Computed values

r²SCAN+rVV10//rev-vdW-DF2 gives N$_{2}$H$_{4}$* → NH$_{2}$NH* + H* on acac-precovered Ir(111) (3.1 acac/nm²) (1.61 nm² cell, acac: acetylacetonate) (remark: the same calculation in rev-vdW-DF2 missed its lab check on clean surfaces' barriers; the layer has a lower arrangement that the search missed; the barrier may be too high, as the path starts above the reactants' lowest state; the search may have missed a lower arrangement of the layer; the clean surface's cell may differ in width) a ΔE$_{a}$,app (covered − clean), with gas-phase reference states of 0.35 eV.